Computed values

PBE0-D3(BJ)/SMD//B3LYP-D4 with no outer waters run on the aqueous conversion of [LaCl(H2O)7]²⁺ (square antiprismatic, singlet) to [LaCl(H2O)6]²⁺ (capped octahedral, singlet), balanced by liquid water (remark: not checked against measurements) finished: standard Gibbs energy change at 25 °C = 4.6 kJ/mol
PBE0-D3(BJ)/SMD//B3LYP-D4 with no outer waters run on aqueous conversion of [Pb(OH)(H2O)4]⁺ (roughly square pyramidal, singlet) to [Pb(OH)(H2O)]⁺ (bent, singlet), water gained or lost referenced to the liquid (remark: not checked against measurements) finished: standard Gibbs energy change at 25 °C = -3.6 kJ/mol
r²SCAN-D4/SMD//B3LYP-D4 with no outer waters run on the aqueous conversion of [Zn(NO2)(H2O)4]⁺ (distorted octahedral, singlet, ligand bound by 2 O) to [Zn(NO2)(H2O)5]⁺ (octahedral, singlet, ligand bound by 1 N), balanced by liquid water; ligand, in any protonation state: nitrite (remark: not checked against measurements) finished: standard Gibbs energy change at 25 °C = 9.8 kJ/mol
r²SCAN-D4/SMD//B3LYP-D4 with no outer waters run on the aqueous conversion of [VO2(C4H6O6)(H2O)3]⁺ (distorted octahedral, singlet, ligand bound by 1 carboxyl O, protonated at alcohol O ×2 and carboxyl O ×2) to [VO(C4H5O6)(OH)(H2O)2]⁺ (octahedral, singlet, ligand bound by 1 alcohol O and 1 carboxyl O, protonated at alcohol O and carboxyl O ×2), balanced by liquid water; ligand, in any protonation state: L-tartrate (remark: not checked against measurements) finished: standard Gibbs energy change at 25 °C = -26.0 kJ/mol
r²SCAN-D4/SMD//B3LYP-D4 with no outer waters run on aqueous conversion of [Si(C2H4NO2)(OH)5]²⁻ (octahedral, singlet, ligand bound by 1 amine N) to [SiO2(C2H4NO2)(OH)]²⁻ (tetrahedral, singlet, ligand bound by 1 amine N), balanced by liquid water; ligand, in any protonation state: glycinate (remark: not checked against measurements) finished: standard Gibbs energy change at 25 °C = 10.2 kJ/mol
PBE0-D3(BJ)/SMD//B3LYP-D4 with no outer waters run on the aqueous conversion of [Si(C6H4O2)2(OH)]⁻ (trigonal bipyramidal, singlet, ligand bound by 4 phenolic O) to [Si(C6H4O2)(C6H5O2)(OH)2]⁻ (trigonal bipyramidal, singlet, ligand bound by 3 phenolic O, protonated at phenolic O), balanced by liquid water; ligand, in any protonation state: catecholate (remark: not checked against measurements) finished: standard Gibbs energy change at 25 °C = 28.3 kJ/mol
r²SCAN-D4/SMD//B3LYP-D4 with no outer waters run on aqueous conversion of [Zn(C3H6NO3)(H2O)4]⁺ (octahedral, singlet, ligand bound by 1 amine N and 1 carboxyl O, protonated at alcohol O) to [Zn(C3H6NO3)(H2O)3]⁺ (square pyramidal, singlet, ligand bound by 1 amine N and 1 carboxyl O, protonated at alcohol O), balanced by liquid water; ligand, in any protonation state: L-serinate (remark: not checked against measurements) finished: standard Gibbs energy change at 25 °C = 6.0 kJ/mol
r²SCAN-D4/SMD//B3LYP-D4 with no outer waters run on the aqueous conversion of [Cu(C2H7O7P2)(H2O)4]⁺ (octahedral, doublet, ligand bound by 1 alcohol OH and 1 phosphoryl O, protonated at coordinated alcohol O and phosphoryl O ×3) to [Cu(C2H7O7P2)(H2O)4]⁺ (square pyramidal, doublet, ligand bound by 1 phosphoryl O, protonated at alcohol O and phosphoryl O ×3), ligand, in any protonation state: 1-hydroxyethane-1,1-diphosphonate (remark: not checked against measurements) finished: standard Gibbs energy change at 25 °C = 10.3 kJ/mol